{"formula": "Ag2RhV2Se6", "sg": "P-1", "xc": "HSE06", "theoretical VBM–CBM gap [eV]": 0.75}